First-principles data

bare Ge(100) in the p(2×2) buckled-dimer reconstruction, surface Ge atom (bonded to 3 Ge, and to W of the adsorbate; 0.2 Å below the adsorbate-free surface's top heavy atom) beside reacted W(CO)6 (split into C5O5W (on Ge) and CO (on Ge)), areal coverage of 0.78 per square nanometer
functional: PBEsol ΔSCF on r2SCAN+rVV10 geometries
remark: its lab check passed, but had no case like this; a 3p hole stands in for the 3d one; other products may be lower
Ge 3d5/2 binding energy (referenced to the vacuum level of the adsorbate-free surface, calibrated to one measured line): 33.81 eV
Ge 3d5/2 chemical shift referenced to the substrate's own Ge 3d5/2 line: -0.01 eV

(2×1)-reconstructed Si0.5Ge0.5(100) with each dimer atom capped by a single Cl, surface Ge atom (bonded to Cl, Si and Ge, and to C of the adsorbate; 2.0 Å below the adsorbate-free surface's top heavy atom) beside reacted C2H4 (inserted into a surface Ge-Si bond), areal coverage of 0.82 per square nanometer
functional: r2SCAN ΔSCF on r2SCAN+rVV10 geometries
remark: one random arrangement of the alloy; a 3p hole stands in for the 3d one; other products may be lower
Ge 3d5/2 binding energy (referenced to the vacuum level of the adsorbate-free surface, calibrated to one measured line): 35.61 eV
Ge 3d5/2 chemical shift referenced to the substrate's own Ge 3d5/2 line: 0.63 eV
Ge 3d5/2 core-level shift excluding final-state screening, relative to the same line of the substrate: 0.27 eV
core-hole screening contribution to the Ge 3d5/2 BE shift relative to the substrate signal: 0.36 eV